First-principles data

| Crystal | Case | Method | Effective coordination number of Sr | Mean bond length of Sr [Å] | Effective coordination number of Hf | Mean bond length of Hf [Å] | Effective coordination number of W | Mean bond length of W [Å] |
|---|---|---|---|---|---|---|---|---|
| strontium and tungsten co-doped HfO₂, antipolar orthorhombic phase (Pbca), at 6.25% and 6.25% of cation sites, respectively | σ = 0, single SQS configuration, Hf₂₈Sr₂W₂O₆₄ | r2SCAN+rVV10 | 6.9 | 2.386 | 6.7 | 2.132 | 6.6 | 1.983 |